{"formula": "Sr2HfZrO6(001) slab", "sg": "No. 14", "case": "film 11.7 angstroms in thickness", "xc": "DFT (PBE)", "surface formation energy [J/m²]": 1.16}
{"formula": "orthorhombic NiGe", "sg": "Pnma", "case": "(001) surface, 8.6 Å film", "xc": "DFT (PBEsol)", "surface formation energy [J/m²]": 1.68}
{"formula": "NaNO2", "sg": "Imm2", "case": "(100) surface, 8.9 Å film", "xc": "LAK", "remark": "doubtful: it includes the strain energy of another functional's geometry", "surface formation energy [J/m²]": 0.32}
{"formula": "CaZrO3(11-20) slab", "sg": "No. 156", "case": "film 7.1 angstroms in thickness", "xc": "LAK", "remark": "doubtful: it includes the strain energy of another functional's geometry", "surface formation energy [J/m²]": 1.07}
{"formula": "FeBC", "sg": "P63mc", "case": "(10-10) surface, 9.4 Å film", "xc": "MACE-MPA-0 (machine-learned potential)", "surface formation energy [J/m²]": 1.70}
{"formula": "PaBr4", "sg": "I41/amd", "case": "(101) surface, 5.9 Å film", "xc": "r2SCAN meta-GGA", "remark": "doubtful: it includes the strain energy of another functional's geometry", "surface formation energy [J/m²]": 0.01}
{"formula": "CeSi(010) slab", "sg": "No. 62", "case": "film 5.8 angstroms in thickness", "xc": "DFT (PBEsol)", "surface formation energy [J/m²]": 1.22}
{"formula": "Ga", "sg": "Cmce", "case": "(100) surface, 6.8 Å film", "observed": "Ga (Cmce): mean surface energy = 0.77 J/m² (293 K)", "xc": "PET-OMAD-S (machine-learned potential)", "surface formation energy [J/m²]": 0.57}